PBEsol gives cubic cobalt(II) oxide in Fm3̄m ((110) plane strained biaxially by +1.6%) (remark: not the ground state) a DOS within ~0.2 eV of EF of 1.874 states/eV per atom, a mean Fermi speed of 1.471 10⁵ m/s, a degree of spin polarisation around EF of -68.10 %, a largest local spin magnetic moment μ_spin of 2.355 μ_B, an elastic strain energy of -1.759 meV/atom and a mean in-plane stress σ∥ (positive = tensile) of -0.985 GPa. Experimentally, unstrained CoO (rock salt, Fm-3m) has an ordered moment of 3.7 μB (for Co).
BEEF-vdW predicts that NiCo₅Al₂ in I4/mmm (lattice fixed to that of Fe₂Co₅Ni) has a DOS within ~0.2 eV of EF of 1.279 states/eV per atom, a degree of spin polarisation around EF of -81.85 % and a largest local spin magnetic moment μ_spin of 1.346 μ_B.
optB88-vdW predicts that PtSnNbTe₆ in R3 (remark: doubtful) has a DOS within ~0.2 eV of EF of 0.496 states/eV per atom.
v2-sregTM gives IrFe₂ in C2/m a DOS within ~0.2 eV of EF of 1.015 states/eV per atom, a degree of spin polarisation around EF of 1.09 % and a largest local spin magnetic moment μ_spin of 2.454 μ_B.